ωB97X-D3(BJ) predicts that an intermediate of the gas-phase abstraction MoO2I2 + SiCl3 → MoO2I + SiCl3I (doublet, with both the old and the new bonds) has a scissile Mo–I bond distance of 2.73 Å, a MBO of the Mo–I bond that breaks in the reaction of 0.59, a Si–I distance (bond formed in the reaction) of 2.45 Å and a Mayer bond order of the Si–I bond formed in the reaction of 1.00.
ωB97X-D3(BJ) predicts that an intermediate of the gas-phase abstraction MoO2I2 + SiH3 → MoO2I + SiH3I (doublet, with both the old and the new bonds, off the path) has a scissile Mo–I bond distance of 2.73 Å, a MBO of the Mo–I bond that breaks in the reaction of 0.59, a Si–I distance (bond formed in the reaction) of 2.49 Å and a Mayer bond order of the Si–I bond formed in the reaction of 0.95.
ωB97X-D3(BJ) predicts that the pre-reactive complex for the protonolysis reaction MoO<sub>2</sub>I<sub>2</sub> + CH<sub>3</sub>OH → MoO<sub>2</sub>(CH<sub>3</sub>O)I + HI in the gas phase (spin singlet) has a scissile Mo–I bond distance of 2.64 Å, a MBO of the Mo–I bond that breaks in the reaction of 1.00, a scissile H–O bond distance of 0.97 Å, a MBO of the H–O bond that breaks in the reaction of 0.94, a Mo–O distance (bond formed in the reaction) of 2.40 Å and a Mayer bond order of the Mo–O bond formed in the reaction of 0.25.
ωB97X-D3(BJ) predicts that the metathesis reaction MoCl<sub>5</sub> + SiH<sub>2</sub>I<sub>2</sub> → MoCl<sub>4</sub>I + SiH<sub>2</sub>ClI in the gas phase has a new Mo–I bond length in the first product of 2.54 Å, a Mayer bond order (MBO) of the newly formed Mo–I bond in the first product of 1.31, a Hirshfeld charge q(Mo) in the first product of 0.59 e, a r_Si–Cl (new bond in product 2) of 2.04 Å, a MBO(Si–Cl) for the new bond in the second product of 1.18 and a Hirshfeld (stockholder) charge on the second product's Si atom of 0.30 e.
ωB97X-D3(BJ) gives gaseous MoI⁻ (septet, anion of: molybdenum monoiodide) a distance between Mo and I of 2.790 Å.
PBE0-D3(BJ) gives gaseous MoOI2 a Mo-L bond length (L = I donor atom, central Mo) of 2.612 Å, a Mo-L bond length (L = O donor atom, central Mo) of 1.639 Å, a net atomic charge of the central Mo (IAO analysis) of 1.07 e and a Bader charge of the central Mo atom of 1.63 e.
ωB97X-D3(BJ) predicts that the protonolysis reaction MoCl<sub>4</sub>(g) + HI(g) → MoCl<sub>3</sub>I(g) + HCl(g) has a new Mo–I bond length in the first product of 2.54 Å, a Mayer bond order (MBO) of the newly formed Mo–I bond in the first product of 1.26, a Hirshfeld charge q(Mo) in the first product of 0.54 e, a r_H–Cl (new bond in product 2) of 1.28 Å and a MBO(H–Cl) for the new bond in the second product of 0.99.
ωB97X-D3(BJ) predicts that the insertion channel of the gas-phase SiH<sub>2</sub> + MoO<sub>2</sub>I<sub>2</sub> reaction leading to MoO<sub>2</sub>(SiH<sub>2</sub>I)I (remark: a species has a lower, rearranged form; the bond is only partly broken in the product) has a distance in the product between the formerly bonded Mo and I atoms of 2.86 Å, a Mayer bond order of the broken Mo-I bond in the product of 0.58, a distance between the newly bonded Mo and Si atoms in the product of 2.50 Å, a MBO(Mo–Si) for the new bond in the product of 0.84, a distance between the newly bonded Si and I atoms in the product of 2.47 Å and a MBO(Si–I) for the new bond in the product of 0.93.
ωB97X-D3(BJ) gives the transition state of the gas-phase protolysis MoO2I2 + N2H4 → MoO2(NH2NH)I + HI (singlet path, step 1 of 2) a scissile Mo–I bond distance of 4.12 Å, a MBO of the Mo–I bond that breaks in the reaction of 0.06, a scissile H–N bond distance of 1.07 Å, a MBO of the H–N bond that breaks in the reaction of 0.78, a Mo–N distance (bond formed in the reaction) of 2.11 Å and a Mayer bond order of the Mo–N bond formed in the reaction of 1.09.
ωB97X-D3(BJ) gives the metathesis reaction MoI<sub>4</sub> + Al(CH<sub>3</sub>)<sub>3</sub> → Mo(CH<sub>3</sub>)I<sub>3</sub> + Al(CH<sub>3</sub>)<sub>2</sub>I in the gas phase a length of the reacting Mo–I bond in the first reactant of 2.53 Å, a Mayer bond order in reactant 1 of the Mo–I bond involved in the reaction of 1.28, a Hirshfeld stockholder charge of the first reactant's molybdenum atom of 0.34 e, a reacting Al-C bond distance in reactant 2 of 1.96 Å, an Al-C Mayer BO (reacting bond, reactant 2) of 1.05 and a Hirshfeld atomic charge q(Al) in the second reactant of 0.59 e.
PBE0-D3(BJ) predicts that gaseous MoI3 has a Mo-L bond length (L = I donor atom, central Mo) of 2.579 Å, a net atomic charge of the central Mo (IAO analysis) of 0.70 e and a Bader charge of the central Mo atom of 1.13 e.
ωB97X-D3(BJ) gives the pre-reactive complex for gas-phase ligand exchange between MoI<sub>4</sub> and Al(CH<sub>3</sub>)<sub>3</sub> to form Mo(CH<sub>3</sub>)I<sub>3</sub> and Al(CH<sub>3</sub>)<sub>2</sub>I (spin triplet) a scissile Mo–I bond distance of 2.56 Å, a MBO of the Mo–I bond that breaks in the reaction of 1.12, a scissile Al–C bond distance of 1.97 Å, a MBO of the Al–C bond that breaks in the reaction of 1.04, a Mo–C distance (bond formed in the reaction) of 3.76 Å and a Mayer bond order of the Mo–C bond formed in the reaction of 0.03.
ωB97X-V gives an intermediate species in the vapor-phase ligand exchange of MoI<sub>4</sub> with BH<sub>3</sub> producing MoHI<sub>3</sub> and BH<sub>2</sub>I (spin multiplicity 3, containing both old and new bonds) a scissile Mo–I bond distance of 2.93 Å, a MBO of the Mo–I bond that breaks in the reaction of 0.50, a scissile B–H bond distance of 1.28 Å, a MBO of the B–H bond that breaks in the reaction of 0.67, a Mo–H distance (bond formed in the reaction) of 1.92 Å and a Mayer bond order of the Mo–H bond formed in the reaction of 0.28.
ωB97X-D3(BJ) predicts that the metathesis reaction MoI<sub>4</sub> + Si<sub>2</sub>H<sub>6</sub> → MoHI<sub>3</sub> + SiH<sub>3</sub>SiH<sub>2</sub>I in the gas phase has a length of the reacting Mo–I bond in the first reactant of 2.53 Å, a Mayer bond order in reactant 1 of the Mo–I bond involved in the reaction of 1.28, a Hirshfeld stockholder charge of the first reactant's molybdenum atom of 0.34 e, a reacting Si-H bond distance in reactant 2 of 1.49 Å, a Si-H Mayer BO (reacting bond, reactant 2) of 0.95 and a q(Si) (Hirshfeld, reacting atom of reactant 2) of 0.2 e.
ωB97X-D3(BJ) predicts that gaseous MoI2 (name: molybdenum diiodide) has a distance from the molybdenum centre to a ligand iodine atom of 2.576 Å and an angle I-Mo-I of 126 degrees.
ωB97X-D3(BJ) gives the gas-phase formation of MoO<sub>2</sub>(SiH<sub>3</sub>)I and SiH<sub>3</sub>I from MoO<sub>2</sub>I<sub>2</sub> and Si<sub>2</sub>H<sub>6</sub> by silylation a length of the reacting Mo–I bond in the first reactant of 2.57 Å, a Mayer bond order in reactant 1 of the Mo–I bond involved in the reaction of 1.12, a Hirshfeld stockholder charge of the first reactant's molybdenum atom of 0.75 e, a Si–Si distance of the second reactant's reacting bond of 2.33 Å, a MBO(Si–Si) for the reacting bond in the second reactant of 0.95 and a q(Si) (Hirshfeld, reacting atom of reactant 2) of 0.2 e.